Simulation summary

According to HSE, ordered Hf0.5Zr0.5Nb2MoC3 in Pm has a calculated band gap of 0.00 eV.
According to HSE, Ag2MgSnSe2Te2 in C2 has an electron effective mass of 0.13 m_e.